Relaxed structures from a DFT study of an O vacancy near the interface of ZrO2/SiO2 on Si(001)

They can include metastable forms and reference structures, such as a clean host or a free molecule. Learned potentials proposed many of the starting structures, and made any amorphous part.

A periodic cell (H4O129Si122Zr33), relaxed in r2SCAN:
288
Lattice="10.8885 0 0 0 10.8885 0 1.0815 -0.3679 38.1182" pbc="T T T"
O 2.848 2.747 0.086
Si 4.034 3.869 0.147
O 8.323 8.131 0.215
Si 9.458 9.296 0.287
Si 1.593 1.754 0.395
Si 2.002 7.072 0.404
Si 4.103 9.405 0.419
Si 7.21 6.99 0.53
Si 7.492 1.826 0.56
Si 9.181 3.599 0.599
Si 2.828 0.079 1.607
Si 5.658 2.829 1.613
Si 0.243 8.177 1.561
Si 8.473 0.051 1.714
Si 3.058 5.461 1.679
Si 0.108 2.785 1.842
Si 8.321 5.401 1.815
Si 5.633 8.219 1.754
Si 4.274 1.415 2.959
Si 9.791 6.817 3.013
Si 1.534 9.561 3.006
Si 1.577 4.178 3.051
Si 4.342 6.811 3.12
Si 7.034 9.6 3.054
Si 9.783 1.321 3.189
Si 6.915 4.124 3.152
Si 5.627 0.06 4.381
Si 8.343 2.728 4.438
Si 2.93 2.761 4.374
Si 0.231 5.507 4.438
Si 2.914 8.204 4.383
Si 8.404 8.19 4.378
Si 0.254 -0.025 4.497
Si 5.646 5.488 4.538
Si 1.607 1.396 5.793
Si 6.982 1.384 5.789
Si 4.252 4.101 5.808
Si 9.736 4.112 5.773
Si 1.573 6.865 5.791
Si 7.058 6.858 5.813
Si 9.736 9.521 5.805
Si 4.286 9.564 5.761
Si 8.361 0.017 7.126
Si 0.212 2.749 7.139
Si 5.637 2.75 7.149
Si 2.912 5.491 7.147
Si 5.661 8.213 7.146
Si 2.95 0.035 7.165
Si 8.396 5.469 7.17
Si 0.206 8.178 7.174
Si 4.314 1.396 8.536
Si 9.717 1.381 8.49
Si 1.56 4.134 8.505
Si 7.001 4.102 8.511
Si 4.295 6.829 8.507
Si 1.571 9.547 8.513
Si 7.027 9.565 8.52
Si 9.745 6.826 8.551
Si 11.056 -0.003 9.847
Si 5.692 0.041 9.888
Si 8.347 2.725 9.871
Si 2.953 2.8 9.853
Si 5.649 5.464 9.88
Si 11.097 5.46 9.904
Si 2.95 8.197 9.876
Si 8.366 8.193 9.897
Si 1.56 1.397 11.097
Si 9.683 4.101 11.222
Si 1.584 6.836 11.242
Si 6.99 6.83 11.249
Si 4.353 9.551 11.222
Si 7.026 1.375 11.31
Si 4.316 4.121 11.293
Si 9.705 9.553 11.289
Si 2.965 0.102 12.428
Si 11.059 2.671 12.464
Si 2.963 5.527 12.632
Si 8.337 5.474 12.609
Si 11.107 8.188 12.605
Si 8.327 -0.023 12.724
Si 5.676 2.744 12.685
Si 5.679 8.194 12.661
Si 1.529 4.054 13.747
Si 1.667 9.621 13.774
Si 4.276 1.326 13.961
Si 9.781 1.339 13.962
Si 9.732 6.83 13.968
Si 7.011 4.131 14.068
Si 4.253 6.927 14.081
Si 7.001 9.495 14.188
Si 2.622 2.529 15.105
Si 10.936 5.196 15.11
Si 0.555 0.195 15.196
Si 8.725 2.978 15.235
Si 3.274 8.783 15.251
Si 5.09 10.413 15.271
Si 5.847 5.775 15.356
Si 8.239 7.86 15.501
O 1.565 1.4 15.647
O 9.842 4.097 15.719
O 7.056 6.779 15.803
H 0.837 5.822 16.194
O 3.053 3.336 16.45
O 8.18 2.204 16.571
O 11.194 10.255 16.595
H 5.362 -0.042 16.672
O 2.481 8.654 16.715
O 5.116 5.42 16.771
O 8.903 8.112 16.993
Si 1.28 9.369 17.566
O 6.477 3.565 17.949
Si 2.585 3.394 17.999
O 10.027 5.934 18.035
Si 7.864 2.737 18.067
O 1.065 3.999 18.116
Si 5.311 4.662 18.177
Si 9.779 7.524 18.239
O 11.22 8.261 18.265
O 2.657 1.913 18.618
O 9.227 3.496 18.553
O 3.823 4.218 18.681
Si 10.502 4.519 18.69
O 1.97 10.269 18.72
O 7.468 1.531 19.044
O 5.93 5.587 19.356
Si 2.062 0.761 19.565
O 9.003 7.763 19.673
O 11.448 1.256 19.956
O 6.638 10.118 20.051
Si 7.53 0.574 20.332
O 10.736 4.768 20.264
O 9.118 0.253 20.526
O 2.943 0.572 20.906
Si 6.376 5.208 20.87
Si 10.391 1.024 21.133
O 7.829 4.565 21.135
Si 9.198 8.015 21.271
Zr 5.965 8.83 21.38
O 5.297 4.157 21.512
O 6.355 6.673 21.585
O 10.388 8.965 21.622
O 7.071 1.235 21.726
O 3.264 5.752 21.764
Zr 9.73 4.475 21.882
O 10.03 2.414 21.952
O 4.12 8.234 21.99
O 9.33 6.613 22.134
O 7.856 8.606 22.087
O 2.868 3.136 22.226
Si 3.907 4.358 22.279
O 1.531 7.651 22.274
O 11.055 0.284 22.419
Si 3.009 7.168 22.488
O 5.329 10.323 22.662
Zr 3.173 1.019 22.829
O 11.307 4.805 23.231
Zr 0.677 9.218 23.215
Zr 7.583 6.641 23.41
O 2.569 9.955 23.387
Zr 6.587 0.866 23.633
O 4.895 1.964 23.708
O 1.626 1.798 23.843
O 3.866 4.58 23.937
O 6.472 5.016 23.945
O 8.864 4.875 24.018
Zr 10.438 1.537 24.059
O 8.418 2.005 24.105
O 5.884 7.624 24.145
O 3.337 7.187 24.157
Zr 4.429 9.203 24.248
Zr 1.863 3.817 24.257
Zr 10.429 6.019 24.844
O 11.463 7.831 24.802
O 8.725 7.459 24.883
O 10.634 10.603 24.853
O 6.252 10.145 24.981
Zr 5.03 5.933 25.111
O 3.735 0.299 25.21
Zr 7.53 3.626 25.163
O 10.993 3.076 25.363
O 1.382 5.461 25.588
O 6.598 1.674 25.669
Zr 4.546 2.197 25.873
O 2.719 3.02 26.024
O 5.6 4.011 26.071
Zr 2.142 7.295 26.16
O 3.73 8.736 26.165
O 6.7 6.266 26.464
O 8.597 9.761 26.648
O 3.764 5.998 26.669
O 9.769 5.985 26.721
Zr 6.799 -0.227 26.884
Zr 8.295 7.585 26.9
Zr 10.52 10.402 26.928
O 1.48 0.773 27.017
O 1.296 9.112 27.033
O 7.999 3.738 27.079
Zr 3.045 10.448 27.059
O 9.928 1.453 27.179
Zr 0.943 2.723 27.278
O 4.731 0.862 27.504
O 6.472 8.827 27.713
Zr 6.495 4.896 28.043
O 9.983 7.944 28.15
O 1.884 6.838 28.224
O 7.279 1.118 28.355
O 10.399 3.921 28.351
O 2.255 3.741 28.493
Zr 8.901 2.475 28.582
O 4.911 3.633 28.606
Zr 3.359 5.445 28.678
O 8.019 6.178 28.705
Zr 9.958 5.866 28.909
O 5.211 6.374 29.027
O 2.829 9.65 29.041
O 10.619 10.329 29.038
Zr 0.848 8.509 29.152
Zr 5.619 1.856 29.425
O 0.873 1.874 29.54
O 7.283 3.434 29.611
Zr 5.782 8.318 29.566
O 5.43 10.495 29.879
O 3.719 1.488 30.059
O 11.051 6.951 30.297
Zr 2.341 2.932 30.412
O 9.235 1.843 30.493
O 2.911 5.053 30.582
O 7.406 8.21 30.564
Zr 3.607 10.345 30.724
Zr 10.881 0.473 30.776
O 9.526 4.652 30.925
O 4.445 8.467 31.116
O 0.953 9.363 31.064
O 5.822 2.493 31.531
Zr 7.905 3.216 31.623
O 1.925 0.875 31.794
O 1.03 3.672 31.874
Si 7.707 8.397 32.14
Si 10.556 4.507 32.151
O 3.508 3.356 32.379
O 7.047 4.888 32.358
O 9.165 7.837 32.422
Zr 11.165 7.888 32.35
O 9.876 0.033 32.481
O 2.414 7.184 32.452
O 7.442 9.936 32.538
Zr 2.499 5.149 32.698
O 11.207 5.819 32.818
O 7.82 1.678 32.871
Si 4.837 2.566 32.87
O 3.114 9.798 32.902
O 6.505 7.574 32.952
Si 8.415 0.209 33.143
O 4.229 1.035 33.055
Si 2.698 0.45 33.184
Zr 4.052 7.951 33.193
O 9.733 3.607 33.264
O 4.736 5.909 33.259
Si 6.378 5.948 33.339
O 11.189 8.725 34.154
O 1.862 0.756 34.496
O 2.377 5.216 34.657
O 8.306 0.042 34.769
O 7.177 5.846 34.751
Si 9.968 3.456 34.918
O 3.365 7.628 35.045
O 11.486 2.893 35.245
Si 5.077 2.782 35.34
O 3.436 2.539 35.445
O 6.207 1.588 35.536
O 8.786 2.52 35.453
O 9.634 4.929 35.482
O 9.232 7.488 35.46
Si 1.916 1.948 35.604
Si 10.727 8.161 35.586
Si 7.805 1.251 35.72
Si 8.485 6.071 35.699
Si 2.393 6.469 35.676
O 11.78 6.999 35.978
O 5.41 3.768 36.638
O 10.784 9.262 36.808
O 1.845 1.272 37.075
O 2.84 5.896 37.128
O 8.067 0.823 37.246
O 7.869 5.99 37.198
H 5.833 9.601 37.323
H 10.751 3.67 37.395
O 4.099 7.902 38.065

A periodic cell (H4O129Si122Zr33, charge +1, net moment 1 μB), relaxed in r2SCAN:
288
Lattice="10.8885 0 0 0 10.8885 0 1.0815 -0.3679 38.1182" pbc="T T T"
O 8.354 8.122 0.23
Si 9.484 9.291 0.278
Si 1.71 1.712 0.376
Si 2.008 7.045 0.394
Si 4.152 9.361 0.425
Si 4.183 3.979 0.547
Si 7.244 6.975 0.525
Si 7.523 1.846 0.588
Si 9.233 3.607 0.611
Si 2.903 0.052 1.629
Si 0.272 8.177 1.563
Si 8.505 0.049 1.71
Si 0.212 2.808 1.808
Si 5.768 2.809 1.816
Si 8.362 5.401 1.835
Si 2.978 5.497 1.842
Si 5.678 8.197 1.772
Si 4.295 1.399 3.04
Si 9.82 6.828 3.032
Si 1.565 9.558 3.019
Si 7.066 9.601 3.068
Si 9.854 1.327 3.158
Si 1.562 4.162 3.167
Si 4.382 6.832 3.181
Si 7.012 4.163 3.262
Si 5.669 0.041 4.427
Si 2.955 2.753 4.446
Si 2.946 8.223 4.423
Si 8.433 8.197 4.4
Si 0.288 -0.02 4.506
Si 8.434 2.727 4.472
Si 0.223 5.525 4.501
Si 5.679 5.504 4.599
Si 1.626 1.385 5.838
Si 7.035 1.387 5.805
Si 9.769 4.115 5.84
Si 1.605 6.873 5.821
Si 9.77 9.527 5.82
Si 4.317 9.567 5.81
Si 4.288 4.104 5.853
Si 7.092 6.877 5.856
Si 8.397 0.017 7.15
Si 2.978 0.036 7.205
Si 0.248 2.749 7.188
Si 5.682 2.748 7.172
Si 2.941 5.496 7.179
Si 8.416 5.474 7.212
Si 0.235 8.186 7.197
Si 5.691 8.219 7.189
Si 9.743 1.381 8.523
Si 1.595 4.139 8.539
Si 7.025 4.105 8.545
Si 4.323 6.832 8.54
Si 1.596 9.548 8.544
Si 7.06 9.574 8.548
Si 4.348 1.401 8.559
Si 9.774 6.833 8.576
Si 5.721 0.046 9.911
Si 11.081 -0.003 9.876
Si 8.371 2.727 9.898
Si 2.989 2.805 9.878
Si 5.672 5.465 9.91
Si 11.123 5.464 9.926
Si 2.974 8.198 9.903
Si 8.395 8.198 9.92
Si 1.589 1.401 11.114
Si 9.707 4.105 11.239
Si 4.379 9.555 11.239
Si 7.048 1.379 11.333
Si 4.342 4.122 11.322
Si 1.607 6.837 11.264
Si 7.016 6.836 11.267
Si 9.728 9.555 11.314
Si 2.992 0.105 12.443
Si 11.082 2.673 12.474
Si 8.362 5.479 12.622
Si 11.128 8.187 12.625
Si 8.346 -0.023 12.742
Si 5.698 2.744 12.709
Si 2.983 5.527 12.651
Si 5.701 8.198 12.674
Si 1.545 4.056 13.758
Si 1.691 9.623 13.78
Si 4.298 1.326 13.983
Si 9.803 1.342 13.969
Si 9.751 6.832 13.984
Si 7.034 4.138 14.075
Si 4.272 6.932 14.087
Si 7.015 9.499 14.202
Si 2.634 2.526 15.114
Si 10.957 5.198 15.126
Si 0.571 0.191 15.199
Si 8.745 2.983 15.238
Si 3.29 8.779 15.26
Si 5.106 10.411 15.293
Si 5.861 5.775 15.358
Si 8.249 7.863 15.506
O 1.58 1.395 15.652
O 9.864 4.096 15.725
O 7.068 6.78 15.807
H 0.863 5.826 16.204
O 3.056 3.346 16.449
O 8.18 2.204 16.557
O 11.198 10.238 16.584
H 5.383 -0.046 16.693
O 2.483 8.633 16.711
O 5.113 5.414 16.758
O 8.911 8.126 16.99
Si 1.282 9.353 17.56
O 6.463 3.553 17.937
Si 2.578 3.398 17.997
O 10.017 5.93 18.011
Si 7.855 2.731 18.055
O 1.055 3.997 18.104
Si 5.303 4.655 18.166
Si 9.778 7.52 18.234
O 11.222 8.25 18.265
O 9.214 3.494 18.543
O 2.651 1.913 18.603
O 3.814 4.223 18.678
Si 10.491 4.518 18.675
O 1.976 10.263 18.698
O 7.462 1.512 19.012
O 5.929 5.586 19.334
Si 2.053 0.756 19.541
O 8.99 7.754 19.658
O 11.436 1.242 19.927
O 6.628 10.1 20.018
O 10.725 4.776 20.245
Si 7.518 0.556 20.3
O 9.106 0.241 20.506
Si 6.362 5.198 20.849
O 2.934 0.56 20.878
Si 10.379 1.015 21.106
O 7.813 4.552 21.113
Si 9.176 8.009 21.256
Zr 5.944 8.812 21.343
O 5.279 4.144 21.477
O 6.336 6.662 21.564
O 10.363 8.962 21.607
O 7.049 1.224 21.688
O 3.242 5.739 21.735
O 10.021 2.407 21.924
Zr 9.712 4.468 21.856
O 4.099 8.219 21.97
O 9.308 6.606 22.114
O 7.83 8.598 22.065
O 2.841 3.127 22.188
Si 3.887 4.343 22.241
O 1.506 7.637 22.249
O 11.046 0.277 22.394
Si 2.984 7.153 22.461
O 5.314 10.301 22.626
Zr 3.14 1.006 22.797
O 11.291 4.817 23.197
Zr 11.545 9.206 23.192
Zr 7.562 6.635 23.386
O 2.548 9.94 23.351
Zr 6.568 0.846 23.587
O 4.87 1.945 23.657
O 1.604 1.797 23.818
O 3.85 4.558 23.902
O 6.449 5.008 23.906
Zr 10.419 1.524 24.03
O 8.846 4.867 23.991
O 8.401 1.982 24.064
O 3.313 7.169 24.131
O 5.859 7.611 24.12
Zr 1.84 3.818 24.21
Zr 4.402 9.184 24.208
Zr 10.412 6.013 24.813
O 11.449 7.823 24.784
O 10.629 10.594 24.832
O 8.714 7.454 24.852
O 6.224 10.128 24.944
Zr 7.508 3.609 25.11
Zr 5.005 5.92 25.074
O 3.694 0.291 25.171
O 10.968 3.087 25.317
O 6.568 1.662 25.615
O 1.364 5.451 25.564
Zr 4.517 2.195 25.793
O 2.694 3.02 25.986
O 5.582 4.001 26.028
Zr 2.118 7.287 26.143
O 3.703 8.732 26.136
O 6.686 6.266 26.419
O 3.746 5.994 26.647
O 8.582 9.759 26.603
O 9.763 5.991 26.7
Zr 6.778 -0.251 26.832
Zr 8.28 7.585 26.862
Zr 10.501 10.402 26.907
O 1.462 0.781 27.013
O 7.991 3.737 27.017
O 1.272 9.115 27.015
Zr 3.018 10.444 27.025
O 9.918 1.46 27.12
Zr 0.917 2.733 27.215
O 4.707 0.861 27.44
O 6.478 8.802 27.682
Zr 6.481 4.903 27.987
O 9.964 7.954 28.125
O 1.85 6.829 28.207
O 7.266 1.115 28.28
O 10.377 3.92 28.32
Zr 8.885 2.472 28.524
O 4.877 3.649 28.541
O 2.22 3.723 28.467
Zr 3.336 5.432 28.646
O 8.001 6.191 28.67
Zr 9.94 5.87 28.868
O 5.188 6.366 29.004
O 2.774 9.643 29.03
O 10.579 10.341 29.029
Zr 11.696 8.517 29.14
Zr 5.573 1.85 29.27
O 7.286 3.477 29.514
Zr 5.788 8.299 29.537
O 11.685 1.871 29.569
O 5.396 10.455 29.78
O 3.68 1.467 29.986
O 11.013 6.95 30.284
Zr 2.301 2.906 30.373
O 9.158 1.824 30.456
O 2.872 5.04 30.557
O 7.4 8.23 30.568
Zr 3.607 10.334 30.676
Zr 10.816 0.469 30.788
O 9.526 4.614 30.927
O 4.446 8.465 31.102
O 11.754 9.365 31.074
O 5.822 2.418 31.287
Zr 7.874 3.225 31.525
O 1.912 0.862 31.779
O 1.037 3.643 31.897
Si 7.681 8.417 32.145
Si 10.556 4.474 32.154
O 3.526 3.318 32.308
O 7.013 4.878 32.317
Zr 11.137 7.858 32.333
O 2.407 7.163 32.431
O 9.14 7.867 32.447
O 9.795 0.138 32.548
Si 4.882 2.494 32.63
O 7.396 9.952 32.555
Zr 2.517 5.127 32.667
O 7.697 1.741 32.846
O 11.197 5.798 32.804
O 6.482 7.568 32.944
O 3.096 9.791 32.913
O 4.278 0.998 32.959
Si 2.727 0.458 33.14
Si 8.303 0.281 33.153
O 4.72 5.892 33.247
Zr 4.038 7.944 33.164
O 9.736 3.579 33.278
Si 6.364 5.935 33.317
O 11.208 8.705 34.149
O 1.983 0.867 34.484
O 2.344 5.202 34.641
O 7.187 5.842 34.726
O 8.058 0.158 34.786
Si 9.928 3.469 34.92
O 3.368 7.607 35.039
O 11.441 2.879 35.302
O 8.704 2.585 35.479
O 3.443 2.724 35.533
O 9.645 4.949 35.483
O 9.24 7.5 35.468
Si 1.921 2.022 35.607
Si 10.746 8.151 35.579
Si 8.483 6.083 35.682
Si 2.396 6.45 35.662
Si 7.678 1.367 35.777
O 6.043 1.776 35.75
O 11.794 6.996 36.012
Si 4.832 2.664 36.36
O 10.799 9.264 36.803
O 5.494 3.988 37.048
O 1.96 1.288 37.065
O 2.862 5.867 37.121
O 7.883 5.999 37.194
O 7.978 0.916 37.292
H 5.86 9.556 37.317
H 10.74 3.715 37.4
O 4.239 2.234 37.968
O 4.14 7.858 38.097

A periodic cell (H4O129Si122Zr33, charge +2), relaxed in r2SCAN:
288
Lattice="10.8885 0 0 0 10.8885 0 1.0815 -0.3679 38.1182" pbc="T T T"
O 8.355 8.125 0.205
Si 9.48 9.298 0.282
Si 1.71 1.714 0.415
Si 1.999 7.045 0.426
Si 4.139 9.357 0.43
Si 7.239 6.988 0.529
Si 7.515 1.853 0.601
Si 9.23 3.61 0.623
Si 4.186 3.983 0.557
Si 2.9 0.048 1.645
Si 0.263 8.186 1.577
Si 8.499 0.054 1.713
Si 0.209 2.819 1.829
Si 5.766 2.815 1.83
Si 8.356 5.41 1.836
Si 5.673 8.206 1.777
Si 2.978 5.496 1.858
Si 4.29 1.404 3.05
Si 9.811 6.835 3.04
Si 1.559 9.562 3.033
Si 7.061 9.608 3.073
Si 9.848 1.331 3.165
Si 1.559 4.17 3.186
Si 4.383 6.839 3.189
Si 7.01 4.174 3.269
Si 5.666 0.048 4.434
Si 2.944 8.228 4.43
Si 8.426 8.205 4.407
Si 0.282 -0.013 4.515
Si 8.431 2.734 4.477
Si 2.951 2.758 4.456
Si 0.217 5.536 4.511
Si 5.677 5.512 4.607
Si 1.621 1.391 5.846
Si 7.032 1.396 5.809
Si 9.765 4.122 5.845
Si 1.602 6.882 5.828
Si 9.764 9.534 5.826
Si 4.314 9.574 5.815
Si 4.285 4.111 5.858
Si 7.089 6.885 5.863
Si 2.975 0.042 7.21
Si 8.394 0.026 7.153
Si 0.245 2.758 7.192
Si 5.679 2.755 7.176
Si 2.938 5.503 7.182
Si 8.413 5.482 7.216
Si 0.232 8.195 7.201
Si 5.688 8.227 7.194
Si 9.739 1.39 8.525
Si 1.593 4.147 8.541
Si 7.022 4.113 8.547
Si 4.32 6.839 8.542
Si 1.592 9.555 8.548
Si 7.057 9.583 8.549
Si 4.346 1.408 8.56
Si 9.772 6.841 8.578
Si 11.078 0.005 9.876
Si 5.719 0.054 9.911
Si 8.368 2.735 9.898
Si 2.987 2.812 9.877
Si 5.67 5.473 9.91
Si 11.122 5.473 9.926
Si 2.971 8.205 9.904
Si 8.393 8.207 9.919
Si 1.588 1.409 11.111
Si 9.706 4.115 11.234
Si 4.378 9.562 11.236
Si 7.046 1.386 11.332
Si 4.34 4.129 11.319
Si 1.604 6.846 11.264
Si 7.014 6.846 11.264
Si 9.726 9.563 11.314
Si 2.993 0.113 12.438
Si 11.079 2.682 12.466
Si 2.981 5.534 12.646
Si 8.364 5.492 12.615
Si 11.126 8.197 12.623
Si 8.344 -0.014 12.741
Si 5.696 2.751 12.704
Si 5.7 8.207 12.671
Si 1.541 4.063 13.751
Si 1.691 9.633 13.774
Si 4.298 1.332 13.978
Si 9.803 1.352 13.963
Si 9.75 6.842 13.984
Si 7.036 4.149 14.061
Si 4.272 6.936 14.081
Si 7.012 9.509 14.201
Si 2.632 2.531 15.099
Si 10.957 5.207 15.119
Si 0.573 0.203 15.191
Si 8.748 2.999 15.221
Si 3.29 8.781 15.25
Si 5.866 5.781 15.345
Si 5.101 10.417 15.291
Si 8.243 7.872 15.502
O 1.581 1.404 15.66
O 9.865 4.106 15.732
O 7.065 6.787 15.813
H 0.863 5.832 16.2
O 3.062 3.363 16.431
O 8.169 2.224 16.541
O 11.193 10.242 16.576
H 5.375 -0.041 16.693
O 5.127 5.401 16.749
O 2.477 8.623 16.701
O 8.899 8.133 16.996
Si 1.276 9.348 17.538
Si 7.858 2.73 18.041
Si 2.582 3.407 17.971
O 6.458 3.541 17.981
O 10.012 5.933 18.013
O 1.057 3.996 18.096
Si 5.299 4.654 18.156
Si 9.775 7.524 18.224
O 11.216 8.256 18.266
O 9.214 3.493 18.548
O 2.662 1.917 18.573
O 3.81 4.229 18.674
Si 10.492 4.516 18.651
O 1.973 10.257 18.682
O 7.498 1.489 18.988
O 5.916 5.595 19.331
Si 2.054 0.759 19.493
O 8.996 7.747 19.667
O 11.444 1.259 19.898
O 6.653 10.086 20.003
O 10.727 4.767 20.232
Si 7.544 0.543 20.273
O 9.127 0.218 20.511
O 2.937 0.561 20.838
Si 6.35 5.184 20.833
Si 10.403 1.006 21.08
O 7.803 4.551 21.12
Si 9.168 7.991 21.26
Zr 5.95 8.792 21.299
O 5.278 4.121 21.47
O 6.313 6.636 21.577
O 7.065 1.219 21.66
O 3.246 5.728 21.742
O 10.332 8.958 21.653
Zr 9.709 4.456 21.822
O 10.024 2.386 21.921
O 4.117 8.21 22.011
O 9.306 6.588 22.123
O 7.809 8.566 22.062
O 2.821 3.128 22.17
Si 3.888 4.325 22.23
O 1.521 7.648 22.233
O 11.111 0.28 22.359
Si 2.989 7.141 22.463
O 5.327 10.283 22.592
Zr 3.123 0.995 22.74
O 11.281 4.815 23.179
Zr 0.668 9.203 23.184
Zr 7.547 6.59 23.371
O 2.569 9.947 23.369
Zr 6.56 0.84 23.538
O 4.852 1.926 23.615
O 1.619 1.79 23.824
O 3.86 4.522 23.901
O 6.444 4.964 23.941
Zr 10.425 1.518 23.985
O 8.839 4.836 23.994
O 8.398 1.957 24.074
O 3.305 7.142 24.135
O 5.857 7.564 24.149
Zr 1.832 3.816 24.174
Zr 4.427 9.16 24.184
Zr 10.402 5.995 24.793
O 8.695 7.416 24.85
O 11.435 7.812 24.767
O 10.626 10.594 24.809
O 6.279 10.094 24.887
Zr 7.519 3.582 25.126
Zr 5.001 5.893 25.089
O 3.774 0.263 25.204
O 10.956 3.081 25.292
O 1.353 5.441 25.546
O 6.541 1.636 25.606
Zr 4.495 2.208 25.741
O 2.678 3.028 25.965
O 5.58 3.977 26.088
Zr 2.112 7.283 26.108
O 3.705 8.714 26.12
O 6.672 6.259 26.46
O 3.728 5.977 26.647
O 8.615 9.726 26.578
O 9.756 5.968 26.697
Zr 6.851 10.618 26.747
Zr 8.29 7.547 26.851
Zr 10.53 10.407 26.879
O 1.468 0.778 26.975
O 7.996 3.726 27.037
O 1.276 9.117 26.985
Zr 3.034 10.439 26.999
O 9.927 1.456 27.115
Zr 0.924 2.735 27.162
O 4.597 0.993 27.516
O 6.45 8.854 27.67
Zr 6.489 4.905 28.025
O 9.962 7.93 28.119
O 1.84 6.841 28.179
O 7.277 1.079 28.263
O 10.409 3.9 28.34
O 2.235 3.742 28.428
Zr 8.913 2.471 28.525
Zr 3.342 5.482 28.643
O 4.881 3.688 28.67
O 8.012 6.168 28.696
Zr 9.954 5.864 28.875
O 5.176 6.42 29.008
O 2.765 9.645 28.996
O 10.589 10.321 29.031
Zr 11.697 8.501 29.112
Zr 5.64 1.842 29.199
O 7.307 3.432 29.515
Zr 5.748 8.369 29.52
O 0.877 1.826 29.558
O 5.255 10.497 29.8
Zr 2.202 3.05 30.337
O 11.012 6.961 30.28
O 3.791 1.621 30.441
O 9.225 1.818 30.45
O 2.718 5.137 30.524
O 7.361 8.3 30.541
Zr 3.473 10.214 30.73
Zr 10.831 0.443 30.792
O 9.555 4.614 30.94
O 1.003 9.345 31.048
O 4.389 8.463 31.117
O 5.965 2.29 31.286
Zr 7.92 3.204 31.564
O 1.869 0.791 31.856
Si 4.503 2.166 31.897
O 1.046 3.642 31.936
Si 7.68 8.425 32.122
O 3.639 3.449 32.207
Si 10.568 4.498 32.185
O 6.988 4.827 32.319
Zr 11.154 7.873 32.335
O 9.15 7.876 32.377
O 9.806 0.044 32.519
O 2.437 7.183 32.493
O 7.386 9.944 32.586
Zr 2.558 5.169 32.706
O 11.224 5.826 32.805
O 7.812 1.734 32.864
O 6.493 7.543 32.904
O 4.203 1.061 33.021
O 3.123 9.772 33.009
Si 8.334 0.249 33.178
Si 2.678 0.416 33.224
O 9.742 3.615 33.3
O 4.727 5.893 33.273
Si 6.377 5.915 33.311
Zr 4.075 7.94 33.255
O 11.197 8.715 34.139
O 1.944 0.834 34.559
O 2.342 5.202 34.658
O 7.204 5.84 34.709
O 8.08 0.154 34.805
Si 9.931 3.48 34.952
O 3.387 7.583 35.085
O 11.444 2.888 35.309
O 9.234 7.51 35.441
O 8.701 2.592 35.477
O 3.434 2.714 35.541
O 9.649 4.963 35.504
Si 10.735 8.166 35.582
O 6.039 1.795 35.714
Si 1.913 2.024 35.655
Si 8.484 6.095 35.693
Si 2.383 6.439 35.703
Si 7.672 1.375 35.784
O 11.784 7.004 35.991
Si 4.824 2.651 36.377
O 10.799 9.272 36.799
O 5.486 3.982 37.049
O 1.945 1.301 37.108
O 2.828 5.855 37.154
O 7.866 6.023 37.189
O 7.953 0.936 37.3
H 5.837 9.554 37.315
H 10.735 3.709 37.407
O 4.245 2.221 37.975
O 4.129 7.849 38.095
